{"compound": "Mg5S4Te", "space_group": "I-4m2", "method": "vdW-DF-cx", "hole mass (harmonic mean over directions) [m_e]": 0.620}
{"compound": "trigonal MgCdTe2", "space_group": "P3m1, No. 156", "system": "at 2 gigapascals", "method": "GLLB-SC", "hole mass (harmonic mean over directions) [m_e]": 0.383}
{"compound": "trigonal TiSiC2", "space_group": "P3m1, No. 156", "system": "-1.5% equibiaxial strain in (11-20), other strain components zero", "method": "DFT (PBEsol)", "hole mass (harmonic mean over directions) [m_e]": 0.567, "energy relative to the unstrained cell [meV/atom]": 8.421, "mean in-plane stress, positive in tension [GPa]": -7.207}
{"compound": "rhombohedral SnSi4C5", "space_group": "R3m, No. 160", "system": "+0.75% isotropic strain within the (10-10) plane", "method": "GFN1-xTB (tight binding)", "hole mass (harmonic mean over directions) [m_e]": 1.161, "energy relative to the unstrained cell [meV/atom]": 1.772, "mean in-plane stress, positive in tension [GPa]": 3.202}
{"compound": "orthorhombic Al3PAs2", "space_group": "Imm2, No. 44", "method": "DFT (r2SCAN)", "hole mass (harmonic mean over directions) [m_e]": 0.343}
{"compound": "monoclinic KFeSe2", "space_group": "C2/c, No. 15", "system": "+0.75% isotropic strain within the (001) plane", "method": "DFT (PBEsol)", "remark": "doubtful: the gap is so narrow that the bands may be inverted", "hole mass (harmonic mean over directions) [m_e]": 0.968}
{"compound": "tetragonal HfGeSi2O8", "space_group": "I-4m2, No. 119", "system": "-1% isotropic strain within the (110) plane", "method": "DFT (PBEsol)", "hole mass (harmonic mean over directions) [m_e]": 2.039, "energy relative to the unstrained cell [meV/atom]": 2.276, "mean in-plane stress, positive in tension [GPa]": -3.397}
{"compound": "Mg2Cd4S3Se3", "space_group": "P3m1", "system": "at 8 GPa", "method": "DFT (r2SCAN)", "hole mass (harmonic mean over directions) [m_e]": 0.461}